Formula, Space group, Functional, Remark, Elastic constant C11 [GPa], Elastic constant C12 [GPa], Elastic constant C13 [GPa], Elastic constant C33 [GPa], Elastic constant C44 [GPa]
Li₂CAs₂, I4/mmm, DFT-PBEsol, doubtful: the cell is unstable against strain in DFT, 33.60, 10.81, 15.63, 17.36, -12.38